Computed values

AgBi2Se3Cl (P21/m), (010) surface, 6.1 Å film
functional: DFT-PBEsol
electron affinity: 4.2 eV

AsCaMg2Sb (P3m1, #156), (11-20) surface plane, 13.5-Å-thick slab
functional: HSEsol
electron affinity: 3.1 eV

barium azide (BaN6) (P21/m, #11), (010) surface plane, 6.5-Å-thick slab
functional: DFT-HSE06
electron affinity: 1.0 eV

Pt3TiTeSe7 (Cm), sheet, 2 layers
functional: HSEsol
remark: doubtful
electron affinity: 5.2 eV

Pb2SeTe (Pmn21), (100) surface, 4.5 Å film
functional: DFT-PBEsol
electron affinity: 3.5 eV

ClCsF6 (R-3, #148), (11-20) surface plane, 15.8-Å-thick slab
functional: r²SCAN-L
electron affinity: 4.7 eV

CrF8Sc2 (C2/m, #12), (110) surface plane, 15.3-Å-thick slab
functional: r²SCAN+rVV10
electron affinity: 4.3 eV

CaBi2O4 (C2/m), (001) surface, 6.1 Å film
functional: WC
electron affinity: 3.2 eV

Ga4N3P (R3m, #160), (11-20) surface plane, 6.7-Å-thick slab
functional: DFT-r2SCAN
electron affinity: 4.1 eV

Li2TeCl6 (P-31m), sheet, 2 layers
functional: HISS+SOC
electron affinity: 4.3 eV

Ca2CuF8 (C2/m, #12), (100) surface plane, 4.4-Å-thick slab
functional: PBEsol+D3(BJ)
electron affinity: 5.7 eV

NaCl-type barium polonide, (110) surface plane, 10.0-Å-thick slab
functional: sX-LDA
electron affinity: 2.6 eV